Computed values

Within rVV10, Ca3CdF4Cl4 (Pm) is found to have an energy of formation of -2.97 eV per atom.
lithium strontium orthosilicate (I-42m) was studied in OFR2, where its energy of formation equals -2.70 eV per atom.